Simulation summary

* β-mercury sulfide: r²SCAN longitudinal speed of sound in a polycrystal 3.223 km/s, transverse speed of sound in a polycrystal 1.375 km/s, elastic Debye temperature 155.5 K [experimental value: HgS (cinnabar, P3121): longitudinal speed of sound 2.4 km/s, transverse speed of sound 1.27 km/s; HgS (phase not stated): Debye temperature 152 K (calorimetric, extrapolated to 0 K)]
* cubic InGaSb2 (indium gallium antimonide) [F-43m]: SevenNet-0 (machine-learned potential) longitudinal speed of sound in a polycrystal 3.157 km/s, transverse speed of sound in a polycrystal 1.549 km/s, elastic Debye temperature 161.0 K
* cubic perovskite potassium bismuthate: MACE-MPA-0 (machine-learned potential) longitudinal speed of sound in a polycrystal 4.862 km/s, transverse speed of sound in a polycrystal 2.879 km/s, elastic Debye temperature 376.9 K
* cubic SrPbTi2O6 (strontium lead titanium oxide) [Fm-3m]: SevenNet-0 (machine-learned potential) longitudinal speed of sound in a polycrystal 6.649 km/s, transverse speed of sound in a polycrystal 3.749 km/s, elastic Debye temperature 536.4 K
* cubic VN (vanadium nitride) [Fm-3m]: CHGNet 0.3.0 (machine-learned potential) longitudinal speed of sound in a polycrystal 6.201 km/s, transverse speed of sound in a polycrystal 1.412 km/s, elastic Debye temperature 232.8 K [experimental value: Debye temperature 420 K (B1, calorimetric, computed per mole of metal atoms only, low-temperature specific heat)]
* InGaAlSb3 [P1], P1 order with 62% unlike pairs: PET-OMAD-S (machine-learned potential) longitudinal speed of sound in a polycrystal 3.853 km/s, transverse speed of sound in a polycrystal 2.133 km/s, elastic Debye temperature 226.0 K
* cubic Ta-Mn-Rh-Al compound TaMnRhAl [F-43m]: PET-OMat-S (machine-learned potential) longitudinal speed of sound in a polycrystal 5.848 km/s, transverse speed of sound in a polycrystal 3.313 km/s, elastic Debye temperature 453.4 K
* cubic Mg4SnSiO8 [F-43m]: rigid-ion Morse (force field) longitudinal speed of sound in a polycrystal 7.429 km/s, transverse speed of sound in a polycrystal 3.748 km/s, elastic Debye temperature 566.5 K
* B20 cobalt monosilicide: DFT-LDA longitudinal speed of sound in a polycrystal 7.884 km/s, transverse speed of sound in a polycrystal 4.404 km/s, elastic Debye temperature 669.6 K [experimental value: Debye temperature 625 K (B20, from elastic constants)]
* cubic Sc3InN4 (scandium indium nitride) [Pm-3m]: MACE-MPA-0 (machine-learned potential) longitudinal speed of sound in a polycrystal 8.400 km/s, transverse speed of sound in a polycrystal 5.135 km/s, elastic Debye temperature 741.1 K
* cubic CsBr (cesium bromide) [Pm-3m], with the lattice vectors of CsCl: SevenNet-0 (machine-learned potential) longitudinal speed of sound in a polycrystal 2.805 km/s, transverse speed of sound in a polycrystal 1.462 km/s, elastic Debye temperature 145.8 K [experimental value: unstrained CsBr (CsCl structure, Pm-3m): longitudinal speed of sound 2.464 km/s (polycrystal, derived from elastic constants and density, VRH average); unstrained CsBr (CsCl type, Pm-3m): transverse speed of sound 1.408 km/s (single crystal, 298 K, Hill average of single-crystal constants, ultrasonic pulse), Debye temperature 130 K (calorimetric)]
* InC [Fm-3m]: SevenNet-l3i5 (machine-learned potential) longitudinal speed of sound in a polycrystal 4.444 km/s, transverse speed of sound in a polycrystal 1.474 km/s, elastic Debye temperature 206.2 K
* fcc copper: DFT-LDA (remark: doubtful) longitudinal speed of sound in a polycrystal 5.451 km/s, transverse speed of sound in a polycrystal 2.598 km/s, elastic Debye temperature 392.9 K [experimental value: longitudinal speed of sound 5 km/s (298 K), transverse speed of sound 2250 m/s (polycrystal, ultrasonic), Debye temperature 345 K (approximate)]
* rock-salt PbTe [Fm-3m]: PET-OMAD-S (machine-learned potential) longitudinal speed of sound in a polycrystal 2.808 km/s, transverse speed of sound in a polycrystal 1.537 km/s, elastic Debye temperature 158.4 K [experimental value: longitudinal speed of sound 2910 m/s (300 K, ultrasonic pulse-echo), transverse speed of sound 1600 m/s (NaCl type), Debye temperature 125 K (cubic, single crystal)]
* cubic Ag-Hg compound Ag3Hg [Pm-3m]: MACE-MPA-0 (machine-learned potential) longitudinal speed of sound in a polycrystal 2.964 km/s, transverse speed of sound in a polycrystal 1.320 km/s, elastic Debye temperature 166.2 K
* cubic Ag4I3Cl [Pm-3m]: DFT-LDA (remark: doubtful) longitudinal speed of sound in a polycrystal 3.281 km/s, transverse speed of sound in a polycrystal 1.419 km/s, elastic Debye temperature 164.8 K
* cubic SrB6 (strontium hexaboride) [Pm-3m]: r²SCAN longitudinal speed of sound in a polycrystal 9.533 km/s, transverse speed of sound in a polycrystal 5.896 km/s, elastic Debye temperature 883.9 K [experimental value: Debye temperature 889 K]
* cubic V-Mn-Sn compound VMn2Sn [Fm-3m]: SevenNet-0 (machine-learned potential) longitudinal speed of sound in a polycrystal 5.585 km/s, transverse speed of sound in a polycrystal 2.682 km/s, elastic Debye temperature 375.1 K
* ThFe2 [Fd-3m]: PET-OMat-S (machine-learned potential) longitudinal speed of sound in a polycrystal 2.755 km/s, transverse speed of sound in a polycrystal 1.071 km/s, elastic Debye temperature 141.5 K
* cubic Co-Ni-Al compound CoNiAl [F-43m]: SevenNet-0 (machine-learned potential) longitudinal speed of sound in a polycrystal 5.692 km/s, transverse speed of sound in a polycrystal 2.402 km/s, elastic Debye temperature 338.0 K
* L12 NbZn3 [Pm-3m]: PET-OMat-S (machine-learned potential) longitudinal speed of sound in a polycrystal 5.269 km/s, transverse speed of sound in a polycrystal 2.990 km/s, elastic Debye temperature 398.6 K
* cubic MoRuSi (molybdenum ruthenium silicide) [F-43m]: GGA-PBE longitudinal speed of sound in a polycrystal 6.403 km/s, transverse speed of sound in a polycrystal 3.149 km/s, elastic Debye temperature 415.2 K
* cubic Zr-Ni-Pd compound ZrNi4Pd [F-43m]: SevenNet-l3i5 (machine-learned potential) longitudinal speed of sound in a polycrystal 5.503 km/s, transverse speed of sound in a polycrystal 2.739 km/s, elastic Debye temperature 388.4 K
* cubic SrVO3: PET-OMat-S (machine-learned potential) longitudinal speed of sound in a polycrystal 7.109 km/s, transverse speed of sound in a polycrystal 3.793 km/s, elastic Debye temperature 551.8 K
* cubic SnS (tin monosulfide) [Fm-3m], with the lattice vectors of PbS: DFT-LDA longitudinal speed of sound in a polycrystal 4.281 km/s, transverse speed of sound in a polycrystal 2.546 km/s, elastic Debye temperature 286.2 K [experimental value: unstrained SnS (Pnma): longitudinal speed of sound 3715 m/s (ultrasonic pulse echo), transverse speed of sound 1701 m/s (ultrasonic pulse echo), Debye temperature 190 K (effective lattice temperature seen by Sn, high-temperature region, 119Sn Mössbauer recoil-free fraction)]
* tetragonal Li-Ag compound Li3Ag [I4/mmm]: GGA-PBEsol longitudinal speed of sound in a polycrystal 3.578 km/s, transverse speed of sound in a polycrystal 1.775 km/s, elastic Debye temperature 234.8 K
* B2 nickel monoaluminide [Pm-3m]: SevenNet-l3i5 (machine-learned potential) longitudinal speed of sound in a polycrystal 6.140 km/s, transverse speed of sound in a polycrystal 2.765 km/s, elastic Debye temperature 405.3 K
* zinc blende magnesium sulfide: PET-OMat-S (machine-learned potential) longitudinal speed of sound in a polycrystal 6.340 km/s, transverse speed of sound in a polycrystal 3.111 km/s, elastic Debye temperature 365.1 K
* cubic Ru-Pt-Ag-Al compound RuPtAgAl [F-43m]: PET-OMat-S (machine-learned potential) longitudinal speed of sound in a polycrystal 4.466 km/s, transverse speed of sound in a polycrystal 1.941 km/s, elastic Debye temperature 263.7 K
* trigonal Rh-Ni compound Rh2Ni [P-3m1]: GGA-PBEsol longitudinal speed of sound in a polycrystal 6.263 km/s, transverse speed of sound in a polycrystal 3.486 km/s, elastic Debye temperature 496.5 K
* cubic Be3ZnSe4 (beryllium zinc selenide) [P-43m]: PET-OMat-S (machine-learned potential) longitudinal speed of sound in a polycrystal 5.310 km/s, transverse speed of sound in a polycrystal 3.120 km/s, elastic Debye temperature 386.8 K
* rock salt yttrium bismuthide [Fm-3m]: MACE-MPA-0 (machine-learned potential) longitudinal speed of sound in a polycrystal 3.455 km/s, transverse speed of sound in a polycrystal 1.985 km/s, elastic Debye temperature 206.8 K